interstitially N-doped Σ5 (210)[001] symmetric tilt GB in CsCl-type NiAl, GB solute coverage = 2.73 atoms nm⁻² by DFT (r2SCAN) → shortest N-Al distance 1.87 Å, shortest N-Ni distance 2.03 Å, Bader charge of the N solute -2.42 e, expansion normal to the boundary, relative to the clean one 0.13 Å
slab model of the orthorhombic Pca21 HfO2 (011) surface (free-standing, 8 cation layers), polar axis [001], O → N on the + face and O → F on the − face, 1 each per 37 Å² by r²SCAN on r²SCAN+rVV10 geometries (remark: not checked against measurements; rough, as the bare film leaves this phase) → energy change from the bare film (per pair of charges put on the faces, taking up HF and NH3 and giving off H2O, negative if favorable) 1.731 eV